Calculations on the elementary step CuI* → Cu* + I* on the Al-terminated θ-CuAl2(001) surface pre-covered with 6.2 C2H5 per nm² (surface cell area 1.46 nm²) with rev-vdW-DF2 (remark: the layer has a lower arrangement that the search missed; the barrier may be too high, as the path starts above the reactants' lowest state; the saddle has no imaginary mode on a rigid slab; the surface itself rearranges) yield a stretched Cu-I bond length in the TS geometry (bond breaking) of 3.11 Å, a transition-state net Bader charge of the adsorbate of -1.56 e and a ZPE correction to Ea,fwd of 0.00 eV.